According to r²SCAN, Ba2TaSnO6 [P4/mmm] (2 + 2 superlattice) (remark: doubtful: it includes the strain energy of another functional's geometry) has an E_form of -2.81 eV atom⁻¹.